Computed values

Si diffusion along the coincidence interface of W(001) with TiN(001), matched at 8:9 surface cells, rotated by 45°, TiN strained by -0.2% and -0.2%
functional: GGA-PBEsol
remark: the same calculation in r2SCAN missed its lab check; an idealized interface
segregation energy from its most stable site in bulk W (negative if bound): -1.75 eV

Zn at the Σ9 (114)[1-10] symmetric tilt grain boundary in bcc W, 1.17 solute atoms per nm²
functional: RPBE
remark: the same calculation in r2SCAN missed its lab check
segregation energy from its most stable site in bulk W (negative if bound) (most stable site): -0.76 eV